First-principles data

Q: What does HSE06 ΔSCF on r²SCAN+rVV10 geometries give for a surface Al atom (bonded to 3 O, and to C of the adsorbate; 0.4 Å above the adsorbate-free surface's top heavy atom) beside intact adsorbed GaMe3 on pristine (0001) facet of α-phase Al2O3 (at a coverage of 0.73/nm²) (remark: its lab check passed, but had no case like this; its calibration, in a metal, may not carry over; at best metastable, as a reacted form is lower)?
A: The core-level Al 2p3/2 binding energy (from the vacuum level of the adsorbate-free surface, calibrated to one measured line) is 78.60 eV.

Q: What does PBEsol ΔSCF on r²SCAN+rVV10 geometries give for a surface Al atom (bonded to 6 Ni and 4 Al, and to O of the adsorbate; 0.1 Å above the adsorbate-free surface's top heavy atom; one of 2 alike) beside intact adsorbed Cr(CO)6 on bare NiAl (110) substrate (at a coverage of 1.08/nm²) (remark: its lab check passed, but had no case like this; its calibration, in a metal, may not carry over; at best metastable, as a reacted form is lower)?
A: The core-level Al 2p3/2 binding energy (from the Fermi level, calibrated to one measured line) is 73.01 eV.

Q: What does r²SCAN ΔSCF on r²SCAN+rVV10 geometries give for an Al atom (bonded to 3 N, and to 2 Ru and Al of the surface) of intact adsorbed Al(NMe2)3 on bare RuAl (110) substrate (at a coverage of 1.00/nm²) (remark: its lab check passed, but had no case like this; its calibration, in a metal, may not carry over)?
A: The core-level Al 2p3/2 binding energy (from the Fermi level, calibrated to one measured line) is 73.31 eV.

Q: What does HSE06 ΔSCF on r²SCAN+rVV10 geometries give for an Al atom (bonded to 2 C and Cl, and to O of the surface) of intact adsorbed AlMe2Cl on amorphous SiO2 with a surface OH density of 4.1 nm⁻² (at a coverage of 0.69/nm²) (remark: its lab check passed, but had no case like this; one small patch, and a learned potential made the glass; the surface is metastable, as it has a lower form; its calibration, in a metal, may not carry over)?
A: The core-level Al 2p3/2 binding energy (from the vacuum level of the adsorbate-free surface, calibrated to one measured line) is 78.81 eV.

Task: estimate the PBEsol ΔSCF on r²SCAN+rVV10 geometries result for a surface Al atom (bonded to 3 N, and to C of the adsorbate; level with the adsorbate-free surface's top heavy atom) beside intact adsorbed AlMe2Cl on bare AlN(10-10) (coverage 1.08 per nm²) (remark: its lab check passed, but had no case like this; its calibration, in a metal, may not carry over; at best metastable, as a reacted form is lower).
Answer: core-level Al 2p3/2 binding energy (from the vacuum level of the adsorbate-free surface, calibrated to one measured line) 78.20 eV